NaLi2Ca6N3Se3 (C2/m, No. 12) by PBEsol (remark: doubtful: it relaxed to a cell whose proportions differ from the given one's by over 8%) → mean atomic volume 18.7 Å³/atom